First-principles data

With r2SCAN + Landauer transport, we obtain for the hcp Ru(0001) / 7 atomic planes of N-terminated rock-salt TiN(111) / CsCl-type RuAl(110) junction (layers given from bottom to top, coincidence supercell of 12:10:6 surface cells, strain ≤ 3.8%, close-packed directions rotated by 27° then 21° from one crystal to the next) (remark: this method missed its lab check on sharp joins of pure metals; an idealized interface; it has moments that may be an artifact) an AR of 2.16 fΩ m², an average reflection probability R for electrons incident from the lower Ru side of 78.9 %, a R̄ (incident from the upper RuAl) of 74.0 % and a Landauer G/A of 0.3531 ×10¹⁵ S/m².

With r2SCAN molecular dynamics, we obtain for the recoil ejection of SiCl from the surface of pristine Si(100) in the p(2×2) buckled-dimer reconstruction after an uptake of 0.8 HCl nm⁻² (individual trajectory after a 9.184 eV surface-normal kick toward the vacuum on SiCl as a whole, linked to the slab by 3 Si–Si bonds, its Si located 1.94 Å below the uppermost atom, 1.18 nm² cell at 0 K) a potential energy change at 9.86 fs of 0.90 eV, a potential energy change at 20.52 fs of 2.60 eV, a potential energy change at 34.27 fs of 4.50 eV, a potential energy change at 49.62 fs of 5.62 eV, a potential energy change at 69.42 fs of 6.48 eV and a potential energy change at 93.62 fs of 6.86 eV.